* V_O with added S near the a-SiO2/a-InGaZnO4 interface (model 2), 6.6 Å deep in a-InGaZnO4, measured from interface 1: TASK (remark: one site in one model; a metastable level in HSE06; the same calculation in HSE06 missed its lab check) trap energy E_T − E_V for the +2/+1 transition, with respect to the a-InGaZnO4 valence band 1.20 eV